Calculated properties

Calculations on Ca₆HfS₆Se₂ (Fm3̄m) with r²SCAN0 (remark: doubtful: it includes the strain energy of another functional's geometry) yield a Ca₆HfS₈–Ca₆HfSe₈ mixing energy (Fm3̄m endmembers as reference) of 12.01 meV per atom. Calculations on Ca6HfSe5S3 (Fmm2) with LAK (remark: doubtful: it includes the strain energy of another functional's geometry) yield a Ca₆HfS₈–Ca₆HfSe₈ mixing energy (Fm3̄m endmembers as reference) of 11.75 meV per atom.